KP15 (P-1): theory against experiment

### Band gap
| source | value | notes |
|---|---|---|
| r2SCAN+rVV10 | 1.47 eV | calculated |
| HSE06 | 1.99 eV | calculated |
| lab | 1.8 eV | single crystal, photoluminescence |